Calculated properties

We ran one-shot HSE06 on r²SCAN+rVV10 orbitals and geometries on a freestanding (100)-oriented nonpolar Pbcn HfO2 thin film with a thickness of 2 cation layers (indexing cell: 4.9 × 5.7 × 5.2 Å, adsorbates: none) (remark: not checked against measurements; the film left that phase as it relaxed, and what it became depends on the search; the k-mesh can miss a band edge) and found that its mean ionization potential (IP) of the top and bottom surfaces is 7.36 eV, its electron affinity averaged over both surfaces is 1.78 eV and its calculated band-gap energy (counting any surface states) is 5.59 eV.
When the reaction Al* + 3 F* + 3 Hhfac(g) → Al vacancy + Al(hfac)3(g) + 3 HF(g) at a top Al atom (originally bonded to 5 F) on α-AlF3(01-12) at its fivefold site (1.92 nm² cell) is calculated with r²SCAN+rVV10 (remark: this method missed its lab check on which materials etch), the ΔE_rxn per atom removed (overall reaction) is 4.14 eV.
We ran DD-RSH-CAM on Ru(i) in ordered PbZr0.5Ti0.5O3 (space group R3m) (remark: this charge state isn't settled) and found that its minimum Ru–O interatomic distance in charge state 0 is 2.10 angstrom.
We ran r²SCAN+rVV10 on rev-vdW-DF2 geometries on an ordered monolayer of the carboxylic acid C12H22O2 (R-COOH → RCOO* + ½ H2, R = undec-10-enyl) on bare (111)-oriented copper surface (5.21 molecules/nm², 2 per cell) (remark: this kind of calculation missed its lab check; such changes were mostly too negative) and found that its work-function modification Δϕ due to the coating is -0.71 eV.
When a 6-atom Cu cluster on bare RuO2(110) (lowest form found, unreacted with the surface) is calculated with r²SCAN+rVV10 (remark: this method missed its lab check; the slab's magnetism may be an artefact), the energy gain per atom on clustering of isolated adatoms (positive if clustering is favorable) is 0.99 eV, the ΔE for detaching one adatom to infinite separation on the surface is 0.84 eV, the formation energy per atom relative to the bulk metal is 0.69 eV, the per-atom atomization energy of the supported cluster, to free atoms and the bare surface is 3.45 eV, the energy cost of dividing into two surface-bound clusters with 4 and 2 atoms is 0.59 eV and the energy cost of dividing into two surface-bound clusters with 3 and 3 atoms is 1.21 eV.
We ran ωB97M-V/SMD//B3LYP-D4 on the first intermediate in the aqueous cleavage of the Si-Si bond of Si(SiH3)2(OH)-SiH3 (a cluster model of silicon) by OH⁻ (3 further explicit waters, etchant at 1 mol/L, associative path; at this point: adduct) and found that its Wiberg index of the scissile Si–Si bond to the leaving group is 0.74, its intrinsic atomic orbital (IAO) charge on the Si center is 0.78 e and its IAO charge q(Si) of the leaving atom is 0.15 e.
When P(O) in monoclinic Ga2O3 (energetically preferred configuration in each charge state) is calculated with DFT (r2SCAN) (remark: not checked against measurements), the V_rel (q = -1, EF = VBM) is 15.3 Å³, the relaxation volume of the defect with charge -1, electron chemical potential at the CBM is 8.1 Å³, the dE_f/dε_∥ ((001) biaxial strain, tension positive, charge state -1, EF = E_VBM) is -122 meV/% and the formation energy strain slope, uniaxial tension ∥ [100], q = -1, EF − E_VBM = 0 is 2 meV/%.
When a vacuum-separated Hf0.5Zr0.5O2 (001) slab containing 6 cation planes and constructed from the non-centrosymmetric orthorhombic structure (space group Pca2_1) (polar axis c, Hf and Zr in alternate planes, 1×2 cell, with 2 × (OH⁻ added on the positive face and H⁺ added on the negative face), doped with 1 Ti for Hf per 53 Å² cell, dopants in the outermost cation layer at the polarization's negative face) is calculated with r²SCAN on r²SCAN+rVV10 geometries (remark: the same calculation in r2SCAN+rVV10 missed its lab check), the segregation energy, E(Ti at this site) − E(Ti at film center) is -0.611 eV per Ti.
We ran ωB97M-V//ωB97X-D3(BJ) on gaseous MoCp(OMe)2⁻ (anion of: (cyclopentadienyl)dimethoxomolybdenum) and found that its 2S+1 (ground state) is 3.
When the reaction TiBr4(g) + 10/3 SiH3CH3(g) → TiSi2(s) + 4/3 SiBr3CH3(g) + 4 H2(g) + 2 CH4(g) is calculated with CCSD(T) with measured sublimation enthalpies and rev-vdW-DF2's formation energy of the solid, the ΔH(298 K) of reaction is -1.59 eV.
We ran hybrid DFT (HSE06) on N migration by the vacancy mechanism in 4H-SiC (space group P63mc) (path: the lowest for long-range travel within one plane, on Si's site, paired with a vacancy of Si, charge -2) (remark: the supercell may bias an open shell's anisotropy; not checked against measurements) and found that its lowest principal value of the migration dipole tensor, P_saddle − ⟨P_ground⟩ with the ground state averaged over its orientations (positive when it dilates the lattice) is -10.2 eV, its middle principal value of the elastic dipole difference between the transition state and the orientational average of the ground state, positive for expansion is 12.3 eV and its largest principal value of the saddle-point elastic dipole tensor relative to the orientationally averaged ground-state dipole tensor (positive for lattice expansion) is 31.5 eV.
We ran harmonic transition-state theory on RPBE//rev-vdW-DF2 on the reaction Al(acac)(CH3)2* → Al(CH3)2* + acac* on Ru(0001) (acac: acetylacetonate) (remark: a pose with a barely broken bond is lower; only an estimate, as no saddle converged; further bonds break past the saddle; the reactant is unbound in this method, so this means little) and found that its log10 k_fwd (s⁻¹) at 200 °C is 4.8, its log10 k_fwd (s⁻¹) at 300 °C is 6.5 and its log10 k_fwd (s⁻¹) at 400 °C is 7.7.